Computed values

PdYTm (Pnma, orthorhombic), (112) slab by r2SCAN → surface energy 1.16 J/m²
half-Heusler ZnNiSb by r2SCAN → bulk modulus 112 GPa
GaNi₃Tm₄ (Pmm2, orthorhombic), (001) slab by RPBE → adsorption energy of N by RPBE -1.04 eV
UBr₃F (C2/m, monoclinic) by r2SCAN+D4 → computed excess of a free layer's least direct gap over its band gap 0.04 eV, depth of a free layer's highest filled level below the vacuum's 6.35 eV, step in the vacuum level across a free layer 0.00 eV, computed excess of a free layer's band gap over the crystal's 0.07 eV, net moment of a free layer 8.1 μB per nm²
Ga₅Sr (P6/mmm, hexagonal) by r2SCAN+rVV10 → density 5.84 g/cm³, energy above competing phases 176 meV/atom, cohesive energy 3.08 eV/atom, states at Fermi level 0.31 per eV per atom
beta-PbO (Pbcm) by rev-vdW-DF2 → computed band gap 2.04 eV [measured: band gap 2.8 eV (massicot)]
RhNiSb₆ (C2/m, monoclinic), (110) slab, sites: 1 by RPA, on RPBE's structures → adsorption energy of H in the RPA -0.06 eV, adsorption energy of S in the RPA -0.55 eV, adsorption energy of H less that of S in the RPA 0.49 eV
Pd₃Rb₂S₄ (Fddd, orthorhombic) by r2SCAN → density 4.57 g/cm³, energy above competing phases -68 meV/atom, cohesive energy 3.71 eV/atom